[r²SCAN] cubic BaTiO3: lattice constant a = 3.994 Å, density = 6.077 g/cm³, mean distance to the nearest neighbour = 2.162 Å, shortest distance from Ba to its first shell of neighbours = 2.824 Å, longest distance from Ba to its first shell of neighbours = 2.824 Å; vs observed: a = 3.98 Å (E2_1 (perovskite type), listed as cubic, diffraction), density = 6 g/cm³ (cubic perovskite, approximate)